Simulation summary

With B3LYP-D4/C-PCM with 12 explicit outer waters, we obtain for aqueous-phase [Hf(C5H9NO2)(OH)4(H2O)] (octahedral, singlet, ligand bound by 1 carboxyl O, protonated at amine N; ligand, in any protonation state: L-prolinate) an average Hf–O bond distance for coordinated carboxy groups of 2.244 Å, a mean Hf–O(hydroxo) distance of 2.053 Å, a mean Hf–O(aqua) distance of 2.325 Å, a hydrogen-bond number NHB (donor: solute, acceptor: outer waters) of 5 and a number of hydrogen bonds accepted from outer-sphere water molecules of 6.